Task: estimate the r2SCAN+rVV10 + transition-state theory with a kT/h prefactor result for an O vacancy near the interface of amorphous SiO2 on amorphous InGaZnO4 (0.3 Å into the amorphous SiO2 from interface 1, total charge 0, reaction: the O vacancy + H2 → 2 H on its cations) (remark: one path at one site in one model; may include a change elsewhere in the stack; not checked against measurements).
Answer: decadic logarithm of the forward rate constant in 1/s, corrected for zero-point energy, at 125 °C -3.3, decadic logarithm of the forward rate constant in 1/s, corrected for zero-point energy, at 400 °C 3.5, log10 k$_{r}$ (s⁻¹, ZPE-corrected, T = 125 °C) -14.1 and log10 k$_{r}$ (s⁻¹, ZPE-corrected, T = 400 °C) -2.9

Q: What does transition-state theory on HSE06-D3(BJ)//r2SCAN+rVV10 give for the etch step (*Si)2(*SiCl)SiCl + HCl(g) → (*Si)(*SiCl)SiCl2 + *SiH (HCl breaking the Si-Si back bond) on Cl-terminated Si(100)-(2×1), one Cl per dimer atom (surface unit cell of 1.18 nm²) (remark: r2SCAN+rVV10 missed its lab check on barriers)?
A: The log10 of the reaction rate per free site (s⁻¹) from the gas at 1 Torr and 25 °C is -22.9, the log10 of the reaction rate per free site (s⁻¹) from the gas at 1 Torr and 250 °C is -11.8, the log10 of the reaction rate per free site (s⁻¹) from the gas at 1 Torr and 600 °C is -5.9, the log10 of the surface reaction rate constant in s⁻¹ at 25 °C, from the adsorbed state is -16.7 and the log10 of the surface reaction rate constant in s⁻¹ at 250 °C, from the adsorbed state is -4.9.

Task: estimate the dielectric-dependent range-separated hybrid r2SCAN result for molybdenum adatom on a free-standing trigonal-prismatic (2H) MoTe$_{2}$ monolayer (remark: a charge is only barely stable).
Answer: most positive thermodynamically stable charge 1 e and most negative stable charge state -1 e

Task: estimate the optB88-vdW//r2SCAN+rVV10 result for the reaction Ru(EtCp)(NC4H4) → Ru(EtCp)* + NC4H4* (Ru(EtCp)(NC4H4) = (ethylcyclopentadienyl)(pyrrolyl)ruthenium) at a full inhibitor layer of acetic acid (bound by AcOH → C2H3O2* + ½ H2; 7.6 per nm²), less one molecule per cell, on bare Ru(0001) surface (1.57 nm² surface unit cell) (remark: not checked against measurements; a surface atom is drawn up, over an unknown barrier; an inhibitor lifts off the surface, over an unknown barrier; from a constrained structure, not a true saddle; includes a rearrangement of the surface; the inhibitors move aside, over an unknown barrier).
Answer: energy of the transition state with respect to the separated reactants 6.31 eV, energy barrier with respect to the adsorbed state 7.09 eV and ΔE$_{TS}$, inhibited minus uninhibited surface, each at its best site 9.45 eV

Task: estimate the r2SCAN with semicore states result for an O atom (bonded to 2 In and 2 Zn at 1.92 to 2.18 Å) (the higher in coupling of 2 such) in amorphous In-Zn oxide (In:Zn = 1:3) (defect-free, quenched sample 1) (remark: such values missed their lab check; a learned potential made the glass).
Answer: ¹⁷O quadrupole coupling C_Q (eQV_zz/h) 1.65 MHz

Q: What does r2SCAN+rVV10 give for the reaction Si-CH3 + CH3OH → Si-OCH3 + CH4 of one molecule with one Si-CH3 bond in amorphous organosilicate dielectric (SiCOH) averaging 0.67 methyl groups per silicon atom (simulated as Si$_{27}$C$_{18}$O$_{45}$H$_{54}$) (post-reaction structure, single representative site, starting from Si-C length 1.83 Å, attacked Si coordination 3 O + 1 C, leaving C coordination 3 H + 1 Si, angles at C of 109, 111 and 112 deg to the bond) (remark: the glass is a bond-switching model)?
A: The d(Si–O) between the attacked atom and the O from the molecule is 1.62 angstrom.

Q: What does B2GP-PLYP-D3(BJ)//ωB97X-D3(BJ) give for gas-phase dissociative attachment (e + MoCl(CO)$_{3}$ → CO + MoCl(CO)$_{2}$⁻) (remark: not checked against measurements)?
A: The 0 K thermochemical threshold energy is -0.58 eV.

Q: What does rev-vdW-DF2 with HSE06 band edges give for a nickel interstitial defect in alpha-germanium(II) selenide in Pnma (each chemical potential set to the energy per atom of the pure element) (remark: a lower state may be missing; not checked against measurements)?
A: The formation energy for E$_{F}$ in the middle of the band gap is 0.68 eV and the thermodynamically stable charge state at E$_{F}$ = E$_{VBM}$ + E$_{g}$/2 is 0.00 e.

Task: estimate the HSE06 ΔSCF on r2SCAN geometries result for an In atom (neighbours O at 2.06, 2.11, 2.17, 2.20 and 2.29 Å; nearest metal In at 3.18 Å) in amorphous In-Ga-Zn-O (In:Ga:Zn = 4:2:3) (melt-quench model no. 5, without defects) (remark: not checked against measurements; a learned potential made the glass).
Answer: In 3d core-level shift (CLS) from the mean In binding energy in the pristine film 0.13 eV

Q: What does r2SCAN ΔSCF on r2SCAN+rVV10 geometries give for a surface Ti atom (bonded to 5 N, and to Cl of the adsorbate; level with the adsorbate-free surface's top heavy atom; one of 4 alike) beside intact adsorbed MoCl5 on TiN(100) (clean surface) (areal coverage of 0.86 per square nanometer) (remark: its lab check passed, but had no case like this; may be in another magnetic state; may include a change of magnetic state)?
A: The Ti 2p3/2 core-level shift with respect to the substrate line is -0.64 eV and the final-state relaxation term in BE(Ti 2p3/2) − BE(substrate Ti 2p3/2) is -1.04 eV.

Q: What does rev-vdW-DF2 give for the reaction Al(N(CH3)2)2Cl* → Al(N(CH3)2)2* + Cl* on Al-terminated Al3Ti(110)?
A: The breaking Al-Cl bond distance at the TS is 3.10 angstrom, the magnitude of the imaginary frequency at the transition state in the rigid-slab approximation is 74 1/cm, the net atomic Bader charges summed over the adsorbate in the transition state is -1.49 e and the ΔE$_{ZPE}$‡ for the forward reaction is -0.03 eV.

Task: estimate the optB88-vdW//rev-vdW-DF2 result for the reaction SiH3CH3* → CH3* + SiH3* on Si-terminated tetragonal MoSi2(112) (remark: not checked against measurements).
Answer: reaction energy E$_{rxn}$, non-interacting separate adsorbates -1.08 eV

Q: What does HSE06 + Boltzmann transport with a constant mean free path give for Rb$_{5}$Cd$_{2}$Tl$_{11}$ in Amm2 (at the r2SCAN equilibrium geometry, lattice constants ordered a < c < b) (remark: the same calculation in r2SCAN missed its lab check; it may really have a gap in this method; may not be converged; so anisotropic that a polycrystal's value can lie far from the mean; numerically unsure, as it hardly conducts in one direction)?
A: The single-band carrier concentration at 295 K from the absolute value of the mean R$_{H}$ is 0.0830 ×10²² cm⁻³.

Q: What does ωB97M-V/SMD//B3LYP-D4 give for Ti-O bond breaking by H$_{3}$PO$_{4}$(aq) in TiO$_{2}$ modeled as a Ti(OH)$_{3}$-OTi(OH)$_{3}$ cluster (with 3 extra explicit water molecules and 1 M etchant, route where the new group first attaches to the metal) (remark: this method missed its lab check; includes the metal's uptake of water; the metal may hold too few waters; forms with a further bridge, which can be much lower, were left out)?
A: The G(INT3) − G(separated reactants) at 25 °C with the bond intact and a new non-water group bound to the metal is -9.2 kJ mol⁻¹ and the Gibbs energy ΔG of the post-reactive complex relative to the reactants at infinite separation (25 °C) is 15.5 kJ mol⁻¹.

Q: What does HSE give for monoclinic P21/c HfO$_{2}$ doped with 25% Ti on the cation sites (no applied stress, one SQS realization with cell contents Hf$_{24}$Ti$_{8}$O$_{64}$) (remark: not checked against measurements)?
A: The computed energy gap (counting any defect levels) is 4.45 eV.

Task: estimate the GGA-PBEsol result for the tetragonal (P42/nmc) phase of HfO$_{2}$ doped with Co on 6.25% of cation sites, with 3.12% of the O sites vacant for charge compensation (no applied stress, one SQS realization with cell contents Hf$_{30}$Co$_{2}$O$_{62}$) (remark: not checked against measurements; the tetragonal cell is distorted, and is tetragonal only on average).
Answer: smallest pseudocubic lattice constant 5.054 angstrom, intermediate edge length of the pseudocubic cell 5.059 angstrom and longest edge of the pseudocubic cell 5.134 angstrom

Q: What does PBEsol (partly with r2SCAN force constants) + T-matrix and Boltzmann transport give for niobium at the indium position in indium monophosphide (defect conc. 1E20/cm³, zero charge, 2 unpaired e⁻) (remark: the same calculation in r2SCAN missed its lab check; leaves out scattering by the defect's spin or reorientation; from a small supercell, whose images affect the defect strongly)?
A: The lattice thermal conductivity at room temperature with defect scattering from the mass difference only is 45.6 W/m-K and the lattice thermal conductivity κ$_{L}$ at room temperature including only the force-constant perturbation of the defect is 31.8 W/m-K.

Q: What does HSE give for V_O + N near the interface of a-Al$_{2}$O$_{3}$ on a-InGa$_{3}$Zn$_{2}$O$_{8}$ (1.2 Å into the a-Al$_{2}$O$_{3}$ from interface 1) (remark: one site in one model)?
A: The M$_{tot}$ (spin) for charge state 0 is 1 μ_B, the shortest bond length of the N atom, to Al, charge state 0 is 1.891 angstrom, the net atomic charge on the N atom from IAO population analysis, charge state 0 is -0.70 e and the Hirshfeld spin population of the most spin-polarized atom, N, charge state 0 is 0.78 μ_B.

Q: What does GGA-PBEsol give for HfO$_{2}$ (Pca2₁) (biaxial strain +1% in the (011) film plane, domain-wall-free switching along the path that swaps polar and spacer layers) (remark: the same calculation in r2SCAN+rVV10 missed its lab check; real films switch at far lower fields)?
A: The E$_{c}$,int from the path's maximum slope, forward direction is 17.7 MV/cm and the ideal coercive field from the steepest point of the switching energy profile, backward is 17.2 MV/cm.

Task: estimate the a collision-limit estimate on CCSD(T)//PBE0-D3(BJ) result for the gas-phase reaction ZnMe(nBu) → ZnMe + nBu (remark: not checked against measurements).
Answer: upper limit of log10 k∞ (k∞ in s⁻¹) at 200 °C -14.9, upper limit of log10 k∞ (k∞ in s⁻¹) at 300 °C -9.1 and upper limit of log10 k∞ (k∞ in s⁻¹) at 400 °C -5.0

Q: What does HSE give for a silicon interstitial defect in rhombohedral aluminium trifluoride (remark: this charge state isn't settled)?
A: The shortest Si–F bond length, q = +4 is 1.66 angstrom, the shortest Si–F bond length, q = +2 is 2.07 angstrom, the shortest Si–F bond length, q = 0 is 1.58 angstrom, the shortest Si–F bond length, q = -1 is 1.63 angstrom and the shortest Si–F bond length, q = -2 is 1.66 angstrom.

Task: estimate the HSE06 ΔSCF on r2SCAN+rVV10 geometries result for a C atom (bonded to H, C and N; one of 2 alike) of intact adsorbed imidazole on dried amorphous SiO$_{2}$ substrate with exposed, strained silicon sites and 1.4 × 10¹⁴ free OH groups per cm² (areal coverage of 0.69 per square nanometer) (remark: not checked against measurements; one small patch, and a learned potential made the glass; the surface is metastable, as it has a lower form).
Answer: core-level C 1s binding-energy shift (relative to C bonded to H, C and N in gaseous imidazole, 1.37 and 1.37 Å from its heavy neighbours) 1.84 eV

Task: estimate the r2SCAN on r2SCAN+rVV10 geometries result for 2H-WS$_{2}$ (space group P63/mmc) doped with 2.3×10²¹ cm⁻³ phosphorus occupying 6.25% of the sulfur sites (bulk layered host at its undoped r2SCAN+rVV10 lattice constants, regularly spaced neutral dopants, without spin-orbit effects) (remark: the same calculation in HSE06 missed its lab check).
Answer: computed bandgap shift upon doping, measured between the host-like band edges -0.211 eV

Q: What does r2SCAN with semicore states give for the 24 In atoms in amorphous In-Ga-O with In:Ga = 1:2 (melt-quench model no. 1, without defects) (remark: such values missed their lab check, which had only other elements; a learned potential made the glass)?
A: The mean absolute ¹¹⁵In quadrupolar coupling constant C_Q over all sites is 251 MHz, the ⟨abs(C_Q)⟩ of ¹¹⁵In over the 10 sites with 5 In–O bonds each is 267 MHz and the ⟨abs(C_Q)⟩ of ¹¹⁵In over the 11 sites with 6 In–O bonds each is 241 MHz.

Q: What does transition-state theory on rev-vdW-DF2//r2SCAN+rVV10 (no better than guessing on published processes) give for the initial uptake of HfCl4 after the inhibitor 2,2,6,6-tetramethyl-3,5-heptanedione (enol) (100 Pa; a full layer wherever it stays) on bare ruthenium(0001) versus amorphous HfO$_{2}$, OH coverage 6.7 nm⁻² (precursor gas at 10 Pa) (remark: this method missed its lab check on sticking probabilities; first steps on ideal surfaces, not a film's selectivity; one patch of a glass that a learned potential made; the limits are for a further step that takes 1 s or no time; this approach missed its lab check on selectivity; uptake on Ru(0001) is rough)?
A: The lower bound on log10(r$_{uptake}$ on Ru(0001) / r$_{uptake}$ on HfO$_{2}$) at 150 °C is 8.1 and the upper bound of log_10(r_Ru(0001)/r_HfO$_{2}$), r = uptake rate, at 150 °C is 11.0.

Task: estimate the harmonic transition-state theory on r2SCAN+rVV10//rev-vdW-DF2 result for cyclo[CH(SiI)CHCHCHCH]* ⟶ (Cp)* + SiI* on NiSi$_{2}$(111) with Si termination (remark: the same calculation in rev-vdW-DF2 missed its lab check on barriers).
Answer: log10 of the forward rate constant in s⁻¹ at 200 °C 8.2, log10 of the forward rate constant in s⁻¹ at 300 °C 9.3, log10 of the forward rate constant in s⁻¹ at 400 °C 10.0 and log10 of the reverse rate constant in s⁻¹ at 300 °C, per site at unit coverages 10.2

Q: What does HSE give for low-density a-InGaZnO$_{4}$ (5.53 g/cm³) with interstitial H (number of atoms: 168, sample index: 1, Fermi level: CBM, reference: ½H$_{2}$) (remark: a learned potential made the glass; not checked against measurements; includes a lasting rearrangement of the glass)?
A: The formation energy of the charge -1 defect at its most stable site as an OH group with two electrons trapped alongside is -0.14 eV.

Task: estimate the HSE06 on r2SCAN+rVV10 geometries result for sphalerite-structure GaN:(Zn,Nb) with 8.33 at.% Zn and 4.17 at.% Nb relative to all cations (no applied stress, one SQS realization with cell contents Ga$_{42}$Zn$_{4}$Nb$_{2}$N$_{48}$) (remark: this method missed its lab check).
Answer: computed energy gap (counting any defect levels) 2.22 eV

Q: What does r2SCAN-D4//ωB97X-D3(BJ) give for gaseous C6F5 (name: pentafluorophenyl radical) (remark: not checked against measurements)?
A: The VIE is 9.69 eV, the vertical electron affinity EA_v is 2.61 eV and the VDE of the anion is 3.31 eV.

Task: estimate the ωB97X-D3(BJ) result for gaseous SnMe3(tBu) (name: (tert-butyl)trimethyltin).
Answer: ZPE correction 6.255 eV

Task: estimate the HSE06-D3(BJ)//r2SCAN+rVV10 result for the reaction O-H* + Hf(NEtMe)4 → O-Hf(NEtMe)3* + HNEtMe (first ligand exchange) on hydroxylated (0001) surface of α-Al$_{2}$O$_{3}$ with a bridging OH density of 15.3 nm⁻² (surface cell area 1.37 nm²) (remark: not checked against measurements).
Answer: adsorption energy before reaction (negative if bound) -1.45 eV, reaction energy from separated reactants to separated products, best site found -2.41 eV and ΔE$_{rxn}$ from the separated reactants to the adsorbed products, prior to desorption -0.97 eV

Task: estimate the r²SCAN result for titanium-doped tetragonal-phase HfO$_{2}$ (P42/nmc), doping level 9.38% of cation sites (no applied stress, one SQS realization with cell contents Hf$_{29}$Ti$_{3}$O$_{64}$) (remark: the same calculation in r2SCAN+rVV10 missed its lab check; the tetragonal cell is distorted, and is tetragonal only on average; the cell is held, and may deform if free; linear only in small fields).
Answer: ⟨ε^S⟩, static relative permittivity 53.1, smallest eigenvalue of the static ε$_{r}$ tensor at zero strain change 18.1, intermediate principal static dielectric constant at constant strain 52.3 and largest principal static dielectric constant at fixed strain 88.9